compound	system	method	transition-state interatomic distance of the H–In bond made in the reaction [Å]	transition-state interatomic distance of the C–H bond broken in the reaction [Å]	transition-state interatomic distance of the Ga–C bond broken in the reaction, smaller of two values [Å]	TS bond length of the longer of the two Ga–C bonds that are cleaved [Å]	lower bound on the magnitude of the imaginary frequency at the transition state [cm-1]
otherwise clean InP(110)	reaction Ga(C2H5)2* → GaC2H5* + H* + C2H4(g) (β-hydride elimination; the group's β H atom goes to a surface In atom that is bonded to its site) at two bonded surface atoms (In-H and P-Ga(C2H5)2), 1.47 nm² cell	r2SCAN+rVV10	1.77	2.02	2.28	3.11	355